Nb3TiLaBa4O15 [#156] by r²SCAN+SOC -> valence-band spin-splitting energy 0.00 meV, conduction-electron spin splitting 0.00 meV
FePt6Au [P4/mmm] by DFT (r2SCAN) -> magnetic moment 0.65 Bohr magnetons per atom
AlBaSbSe4 [#11] by r²SCAN+rVV10 -> ⟨q_Bader⟩(Ba) 1.51 e, ⟨q_Bader⟩(Al) 2.24 e, ⟨q_Bader⟩(Sb) 1.07 e, ⟨q_Bader⟩(Se) -1.20 e
C18H14FNO4 [#4] by r²SCAN+rVV10 -> dNN(C–H) 1.08 Å, dNN(C–O) 1.22 Å, dNN(C–F) 1.36 Å, dNN(C–C) 1.37 Å, dNN(C–N) 1.40 Å